DFT results

vdW-DF3-opt1 gives a cadmium atom occupying a zinc lattice site in SrPt2ZnIn in I-4m2 (1 in 5) a density of states within about 0.4 eV of the Fermi level of 0.438 states/eV per atom.
DFT (LDA) gives Zr5TaAsN5 in Cm (close pair) a density of states within about 0.4 eV of the Fermi level of 0.350 states/eV per atom.
DFT (LDA) gives a neutral Sn vacancy (site 1 of 5) in Sn5Ge4Si in Cm (30-atom cell) a density of states within about 0.4 eV of the Fermi level of 0.244 states/eV per atom.
DFT-r2SCAN gives MgY2Sc in P4mm a density of states within about 0.4 eV of the Fermi level of 1.338 states/eV per atom.
HSEsol predicts that the neutral potassium self-interstitial in K2MgCoH6 in P-3 (30-atom cell) has a density of states within about 0.4 eV of the Fermi level of 0.079 states/eV per atom, a spin polarisation near the Fermi level of 100 %, a net spin moment of the cell of 4 μB and a largest spin moment on one atom of 1.028 μB.
DFT-r2SCAN gives a neutral As vacancy in Cr3As in Pm-3n (32-atom cell) a density of states within about 0.4 eV of the Fermi level of 0.813 states/eV per atom.
DFT-r2SCAN gives a neutral vacant carbon site (next to 4 Nb and 2 Ti) in Ti3Nb3C2N4 in Pm (24-atom cell) a density of states within about 0.4 eV of the Fermi level of 0.383 states/eV per atom.
HSEsol predicts that a neutral vacant tungsten site in WCr2 in Fd-3m (24-atom cell) has a density of states within about 0.4 eV of the Fermi level of 0.657 states/eV per atom.